Calculated properties

crystal  space group  case  theory  result
InGa5P5As  P3m1  -1% uniaxial strain along [0001]  revPBE  E<sub>strain</sub> 0.972 meV/atom; tension-positive uniaxial stress -1.317 GPa
TaInS<sub>2</sub>Se<sub>2</sub>  Pm  (100) biaxial strain, ε = +1%  LDA  E<sub>strain</sub> 1.119 meV/atom; average of the two in-plane principal stresses (tension taken as positive) 0.862 GPa
Al<sub>4</sub>PAs<sub>3</sub>  Amm2  +2.25% biaxial strain in (001), no Poisson relaxation  PBE  E<sub>strain</sub> 10.88 meV/atom; average of the two in-plane principal stresses (tension taken as positive) 3.285 GPa
Ga<sub>3</sub>InN<sub>4</sub>  Amm2  (010) biaxial strain, ε = -1.5%  GFN1-xTB (tight binding)  E<sub>strain</sub> 3.432 meV/atom; average of the two in-plane principal stresses (tension taken as positive) -2.723 GPa
PtZrS<sub>2</sub>Se<sub>2</sub>  -  sheet, uniaxial strain ε<sub>xx</sub> = +1.5%, x ∥ shortest lattice vector  PET-OMAD-S (machine-learned potential)  E<sub>strain</sub> 1.682 meV/atom; 2D uniaxial stress σ (positive in tension) 0.997 N/m
bismuth chloride (BiCl<sub>3</sub>)  -  sheet, uniaxial ΔL/L<sub>0</sub> = +1.6% along the in-plane direction orthogonal to a shortest lattice vector  PET-MAD-S 1.6+D3(BJ) (machine-learned potential)  E<sub>strain</sub> 0.280 meV/atom; 2D uniaxial stress σ (positive in tension) 0.121 N/m
LiAgS2  Pnnm  -0.75% uniaxial strain along [001]  PBEsol  E<sub>strain</sub> 0.229 meV/atom; tension-positive uniaxial stress -0.504 GPa
titanium dioxide(B)  -  (001) biaxial strain, ε = -1%  PBEsol  E<sub>strain</sub> 3.006 meV/atom; average of the two in-plane principal stresses (tension taken as positive) -3.742 GPa